CH$_{2}$OH adsorbed on Mo(110) with a precoverage of 7.1 CO nm⁻², 1.12 nm² cell
functional: rev-vdW-DF2
d$_{min}$(C–Mo), adsorbate C to surface Mo: 2.26 Å
d$_{min}$(O–Mo), adsorbate O to surface Mo: 2.22 Å
largest C-H bond length inside the adsorbate: 1.13 Å
intramolecular C–O bond length of the adsorbed species: 1.46 Å
intramolecular O–H bond length of the adsorbed species: 0.98 Å